{"formula": "wurtzite aluminium antimonide", "xc": "GW (G₀W₀@PBE)", "computed band gap [eV]": 1.58, "expt.": "AlSb (F-43m): band gap 1.58 eV (indirect)"}
{"formula": "CsRbSnF6", "sg": "P3m1", "xc": "HSE06 hybrid DFT", "computed band gap [eV]": 7.85}
{"formula": "Cu3PAs", "sg": "P-6m2", "case": "under 2 GPa pressure", "xc": "DFT (PBEsol)", "computed band gap [eV]": 0.00}
{"formula": "BaPbZr2O6", "sg": "Pmm2", "case": "-3.6% axial strain in the [100] direction", "xc": "SCAN", "computed band gap [eV]": 3.90}
{"formula": "O2-LiCoO2", "sg": "P63mc", "case": "-2.25% biaxial strain in the (0001) plane", "xc": "HSE06 hybrid DFT", "computed band gap [eV]": 4.23}
{"formula": "ferroelectric orthorhombic hafnium(IV) oxide", "xc": "mBJ", "computed band gap [eV]": 6.11, "expt.": "HfO2 (phase not stated): band gap 5.8 eV (approximate)"}
{"formula": "Sn2PbSi5", "sg": "Pm", "case": "ε_biax = +3.6% in the (001) plane, all other strains zero", "xc": "DFT (PBE)", "computed band gap [eV]": 0.00}
{"formula": "SnCl5", "case": "two-dimensional (2D) nanosheet", "xc": "optB86b-vdW", "computed band gap [eV]": 0.00}
{"formula": "MgCdO2", "sg": "P4/mmm", "xc": "DFT (PBE)", "computed band gap [eV]": 0.33}
{"formula": "HfZr2TiO8", "sg": "Cm", "xc": "WC", "computed band gap [eV]": 2.84}
{"formula": "beta-germanium(II) telluride", "case": "under biaxial strain of +3% in the (001) plane", "xc": "DFT (PBE)", "computed band gap [eV]": 0.51, "expt.": "unstrained GeTe (amorphous): optical gap 0.7 eV (298 K, Tauc extrapolation, optical absorption)"}
{"formula": "cesium strontium bromide", "sg": "P1", "case": "under 2 GPa pressure", "xc": "GW (G₀W₀@PBE)", "computed band gap [eV]": 6.39}